Computed values

| formula | space group | theory | result |
|---|---|---|---|
| LiCdVO4 | Cmcm | hybrid DFT (HSE06) | calculated least direct gap 4.46 eV |
| BaSrMn4P4 | P4/mmm | DFT (r2SCAN) | calculated least direct gap 0.59 eV |
| LiSb3O8 | P2 | hybrid DFT (HSE06) | calculated least direct gap 3.36 eV; density 6.26 g/cm³; energy above competing phases 19 meV/atom |
| AlZrO2N | P3m1 | hybrid DFT (HSE06) | calculated least direct gap 3.81 eV |